First-principles data

formula, space group, functional, mixing enthalpy with respect to R3m HfTeHI and R3m HfSeHI [meV per atom]
Hf2TeSeH2I2, No. 6, HSE06+D3, 2.223